First-principles data

[PBEsol] La2TiVO6 (No. 123) (remark: doubtful: it includes the strain energy of another functional's geometry): formation energy = -3.16 eV/atom
[PET-OMAD-S (machine-learned potential)] SbB5N6 (P-6m2) (remark: doubtful: it includes the strain energy of another functional's geometry): formation energy = 0.56 eV/atom
[r2SCAN] MgSnN2 (R3m): formation energy = -0.36 eV/atom
[LDA] SrRu2TiO6 (P4/mmm) (remark: doubtful: it includes the strain energy of another functional's geometry): formation energy = -1.74 eV/atom